| compound | symmetry | system | functional | ionization energy [eV] |
|---|---|---|---|---|
| cubic Ag2O | Pn-3m | (111) surface, 8.2 Å film | DFT (PBEsol) | 5.13 |
| (11-20)-oriented In4NAs3 surface | No. 160 | 4.1-Å-thick slab | DFT (LDA) | 5.48 |
| (100)-oriented ZnMg5O6 surface | No. 12 | 6.3-Å-thick slab | DFT (PBE) | 5.23 |
| (11-20)-oriented ferroelectric lithium niobate surface | No. 161 | 5.2-Å-thick slab | HSE06@PBE | 7.51 |